First-principles data

With HSE06, we obtain for neutral Va$_{\mathrm{Ru}}$ in V$_3$RuRh$_4$ (space group Amm2) (32-site supercell) an electronic DOS in a window of about ±0.4 eV centered on the Fermi energy of 0.528 states/eV per atom, a spin polarization P close to the Fermi level of 16.67 %, a net spin magnetic moment per cell of 15.41 Bohr magnetons and a highest spin magnetic moment among all atomic sites of 1.922 Bohr magnetons.

Calculations on Cl substituting for Se (site 4 of 6) in a sheet of PdZrWSe6 (1 in 18) with r²SCAN yield a lattice constant a of 3.408 angstrom, a b lattice parameter of 19.15 angstrom, a separation of the outermost nuclei along the surface normal of 3.886 angstrom, a mean dopant–neighbour distance over the 3 closest atoms of 2.557 angstrom and a relative change in area per atom of -0.318 %.

With r²SCAN, we obtain for the NaAuSe$_2$(010) surface (space group P2$_1$/c) (8.4 Å thin film) a valence band maximum below the vacuum level of 4.94 eV.

Calculations on Ga$_{\mathrm{Zr}}$ in scheelite-type zirconium germanate (1/8 substitution) with HSE06 (remark: doubtful: a hybrid seldom loses a moment, so this one has probably kept a false state from its start) yield a calculated largest E$_g$ near the Fermi energy of 5.238 eV, a calculated highest occupied to lowest unoccupied eigenvalue gap of 0.000 eV, a net spin magnetic moment per cell of 0.000 Bohr magnetons and a highest spin magnetic moment among all atomic sites of 0.000 Bohr magnetons.